## SnSeS, nanosheet
DFT (PBEsol) results
remark: doubtful: the cell and its end members may not have kept one structure
energy of mixing from SnS2 and SnSe2 as such sheets: 5.736 meV/atom

## ordered SnSe₀.₇₅S₁.₂₅, nanosheet
LDA (VWN) results
remark: doubtful: it includes the strain energy of another functional's geometry
energy of mixing from SnS2 and SnSe2 as such sheets: 5.416 meV/atom